Q: What does r2SCAN give for Cd3SeTe2 [C222]?
A: The lattice constant a is 4.527 Å, the lattice constant b is 7.612 Å, the lattice constant c is 10.27 Å, the density is 6.303 g/cm³, the mean distance to the nearest neighbour is 2.787 Å and the shortest distance from Se to its first shell of neighbours is 2.725 Å.

Q: What does PBEsol give for InBPSb [R3m] (same cell size and shape as InBPAs)?
A: The shear modulus (Hill average) is 41.99 GPa, the Young's modulus (Hill average) is 113.2 GPa, the elastic constant C11 is 191.0 GPa, the elastic constant C12 is 82.25 GPa, the elastic constant C13 is 80.28 GPa and the elastic constant C33 is 258.6 GPa.

Q: What does PBEsol give for B2 MgSc [Pm-3m]?
A: The volume is 22.6 Å³/atom.

Task: estimate the r2SCAN result for an ultrathin sheet of SnZrS2Se2 (remark: doubtful).
Answer: work function 6.15 eV

Q: What does SevenNet-0 (machine-learned potential) give for Pb2RuZrO6 [I4/m]?
A: The lowest optical phonon at the zone centre (negative if imaginary) is -87.49 cm⁻¹.

Task: estimate the PBE result for SnSi3O8 [P2/m] (under biaxial strain of -0.8% in the (001) plane).
Answer: electron effective mass 0.46 m_e

Task: estimate the LDA result for GaAlNP [P3m1] (under biaxial strain of -1% in the (0001) plane).
Answer: energy relative to the unstrained cell 2.364 meV/atom and mean in-plane stress, positive in tension -2.557 GPa

Q: What does HSE06 give for Zr2TiSnS8 [C2/c] (remark: doubtful: it includes the strain energy of another functional's geometry)?
A: The energy relative to the C2/m order with 67% unlike pairs is -4.956 meV/atom.

Task: estimate the PBEsol result for Li2HgPb [P63/mmc] (same cell size and shape as Li2MgPb) (remark: doubtful).
Answer: density of states within about 0.2 eV of the Fermi level 0.104 states/eV per atom

Task: estimate the PBE result for NaScPBr [R3m].
Answer: elastic constant C33 52.18 GPa, elastic constant C44 13.53 GPa, Poisson's ratio (Hill average) 0.270, longitudinal speed of sound in a polycrystal 4.429 km/s, transverse speed of sound in a polycrystal 2.487 km/s and elastic Debye temperature 286.3 K

Q: What does LDA give for Ag5InAsO6 [P312]?
A: The formation energy is -0.85 eV/atom.

Q: What does PBEsol give for LaCuS2 [P21/c] (at 4 GPa)?
A: The hole mass (harmonic mean over directions) is 0.426 m_e.

Task: estimate the PBE+D3(BJ) result for NbWMo2S8 [Cm] (at a pressure of 6 GPa).
Answer: longest distance from Mo to its first shell of neighbours 2.394 Å and change in volume -7.826 %

Q: What does PBEsol+D3(BJ) give for trigonal tellurium (under biaxial strain of +2% in the (0001) plane)?
A: The energy relative to the unstrained cell is 3.623 meV/atom and the mean in-plane stress, positive in tension is 0.954 GPa.

Task: estimate the SevenNet-0 (machine-learned potential) result for In3Li5O4 [C2/m].
Answer: volume 15.3 Å³/atom

Q: What does GFN1-xTB (tight binding) give for WMoS3Se [P3m1] (under biaxial strain of +1% in the (0001) plane)?
A: The electron effective mass is 0.83 m_e.

Q: What does PBEsol give for ZrTiSi2 [Pmc21] (-1.2% biaxial strain in the (001) plane)?
A: The volume is 15.8 Å³/atom.

Task: estimate the LDA result for D019 Zr3Al.
Answer: density of states within about 0.2 eV of the Fermi level 0.880 states/eV per atom

Q: What does MACE-MPA-0 (machine-learned potential) give for BaAg2O2 [I41/amd]?
A: The formation energy is -1.23 eV/atom.

Task: estimate the r2SCAN result for TiNbSiGe [Pmm2] (under biaxial strain of -1% in the (001) plane).
Answer: lattice constant a 3.549 Å, lattice constant b 7.505 Å, lattice constant c 4.697 Å, density 6.410 g/cm³, mean distance to the nearest neighbour 2.580 Å and shortest distance from Nb to its first shell of neighbours 2.556 Å

Q: What does PBE give for zabuyelite (dilithium carbonate) [C2/c] (-2.25% biaxial (100) strain at constant perpendicular cell length)?
A: The mean distance to the nearest neighbour is 1.487 Å, the shortest distance from Li to its first shell of neighbours is 1.875 Å and the longest distance from Li to its first shell of neighbours is 2.003 Å.

Task: estimate the PBE result for BaTiO2S [P4/mmm] (remark: doubtful: it includes the strain energy of another functional's geometry).
Answer: formation energy -2.36 eV/atom

Task: estimate the r2SCAN result for MgCdZn4O6 [P2/m] (under biaxial strain of -1.6% in the (001) plane).
Answer: lattice constant a 5.272 Å, lattice constant b 3.019 Å, lattice constant c 7.614 Å, density 6.772 g/cm³, mean distance to the nearest neighbour 2.124 Å and shortest distance from Mg to its first shell of neighbours 2.135 Å

Task: estimate the r²SCAN+D3(BJ) result for Hf3ReS8 [Pmm2].
Answer: volume 20.7 Å³/atom

Q: What does PBE give for Mg4AuBi2Sb3 [Pm]?
A: The lattice constant a is 7.433 Å, the lattice constant b is 4.770 Å, the lattice constant c is 8.745 Å, the density is 5.783 g/cm³, the mean distance to the nearest neighbour is 2.828 Å and the β of the conventional cell is 93.92 °.

Q: What does rSCAN give for elemental gallium-I (under biaxial strain of +2.4% in the (100) plane)?
A: The density of states within about 0.2 eV of the Fermi level is 0.199 states/eV per atom.

Task: estimate the B3LYP result for rock-salt strontium monoxide.
Answer: theoretical band gap 5.31 eV
Experimentally, it has a band gap of 5.8 eV.

Q: What does r2SCAN give for an ultrathin sheet of SnPtSe4 (biaxial in-plane strain ε = +1%)?
A: The electron affinity is 4.75 eV.

Q: What does MACE-MPA-0 (machine-learned potential) give for PbCaO2 [P-6m2]?
A: The formation energy is -1.97 eV/atom.

Task: estimate the optB88-vdW result for HfTe2 (hafnium(IV) telluride) [P-3m1].
Answer: density of states within about 0.2 eV of the Fermi level 0.184 states/eV per atom and mean Fermi velocity 3.739 10⁵ m/s

Q: What does PBEsol give for a sheet of ZrTi2SnS8?
A: The electron affinity is 5.84 eV.

Task: estimate the PBE result for AlTaO4 [Cmmm] (+2% biaxial strain in the (100) plane, other dimensions held).
Answer: lowest optical phonon at the zone centre (negative if imaginary) -44.45 cm⁻¹, mean electronic relative permittivity 4.673 and long-wavelength refractive index (mean over directions) 2.162